Simulation summary

LAK with a full core hole on r2SCAN geometries gives an O atom (neighbours Ga at 1.82 Å (which has 4 O), Zn at 1.89 Å (3 O), In at 2.17 Å (6 O)) in amorphous InGaZnO4 (defect-free, quenched sample 3, 1 eV broadening, energy scale calibrated to ZnO's measured peak) (remark: not checked against measurements; a learned potential made the glass) a peak cross-section of the O K-edge absorption (1st of 3 peaks) of 1.11 Mb, a peak cross-section of the O K-edge absorption (2nd of 3 peaks) of 0.88 Mb and a peak cross-section of the O K-edge absorption (3rd of 3 peaks) of 0.44 Mb.